{"compound": "Ba2SnO2S2", "space_group": "P2_1/m, #11", "method": "LAK", "formation energy [eV per atom]": -2.11}
{"compound": "CaPt6B2", "space_group": "P6/mmm, #191", "system": "at 1.5 gigapascals", "method": "DFT-PBEsol", "DOS within ~0.2 eV of E_F [states/eV per atom]": 0.298}